Computed values

wurtzite HgS (P6_3mc); r2SCAN+rVV10; mass density 7.54 g/cc; energy relative to competing phases 44 meV atom⁻¹; cohesive energy 2.11 eV per atom; D(EF) 0.00 per eV per atom [experimental value: HgS (F-43m): cohesive energy = 95 kcal/mol, or 2.06 eV per atom (four-coordinate structure); HgS (phase not stated): density = 8.1 g/cm³]
Sr2MgHgP2F2 (P-4m2); r2SCAN+rVV10; mass density 5.30 g/cc; energy relative to competing phases 34 meV atom⁻¹; cohesive energy 4.03 eV per atom
Zr-Bi compound ZrBi2 (I4/mcm); DFT-r2SCAN; mass density 10.55 g/cc; energy relative to competing phases 11 meV atom⁻¹; cohesive energy 3.75 eV per atom; D(EF) 0.22 per eV per atom
LiZrNiIn (F-43m); DFT-r2SCAN; mass density 7.17 g/cc; energy relative to competing phases 15 meV atom⁻¹; cohesive energy 4.04 eV per atom
lithium lutetium oxide Li10Lu10O19 (P2_1/m); DFT-r2SCAN; mass density 7.51 g/cc; energy relative to competing phases 25 meV atom⁻¹; cohesive energy 5.98 eV per atom
B15AsN16 (C2/m); HSE06+D3; mass density 2.37 g/cc
molybdenum oxide Mo3O8 (Cmmm); DFT-HSE06; mass density 4.79 g/cc
MoReN (Pnnm); DFT-r2SCAN; mass density 14.09 g/cc; cohesive energy 6.29 eV per atom; D(EF) 0.279 per eV per atom
neodymium aluminum zirconium nitride Nd12Al3Zr2N12 (P-3m1); DFT-r2SCAN; mass density 7.14 g/cc; D(EF) 0.192 per eV per atom
dolomite CaMg(CO3)2 (R-3); r2SCAN+U; mass density 2.88 g/cc; energy relative to competing phases -6 meV atom⁻¹ [experimental value: density = 2.85 g/cm³ (dolomite)]
LiAl7O2N6 (P2/m); DFT-PBEsol; mass density 3.11 g/cc; energy relative to competing phases 23 meV atom⁻¹
Li5Ga11Sb6SiSe9S3 (P1); r2SCAN+rVV10; mass density 4.48 g/cc; energy relative to competing phases 40 meV atom⁻¹; cohesive energy 3.46 eV per atom